Calculated properties

## NaCrF6 (space group Fm-3m)
MS-PBEl results
net spin moment: 0.12 μB per atom

## Hf3VS2Se6 (space group P3m1)
SOGGA11 results
net spin moment: 0.09 μB per atom

## Cd3MnTe4 (space group R3m)
PBEsol results
net spin moment: 0.62 μB per atom

## Eu3Sn2Se2Te3 (space group C2/m), on the lattice of Cd3Sn2Se2Te3
PBEsol results
net spin moment: 2.10 μB per atom

## CoPtAl2 (space group P21), ε_[100] = +1.5%, uniaxial
LDA results
net spin moment: 0.00 μB per atom

## MnIr2Ge (space group Fm-3m)
optB88-vdW+SOC results
net spin moment: 1.17 μB per atom

## Mn2CoSi3 (space group Cmmm)
TASK results
remark: not the ground state
net spin moment: 0.92 μB per atom

## UPt2In (space group I4/mmm)
HISS results
net spin moment: 0.00 μB per atom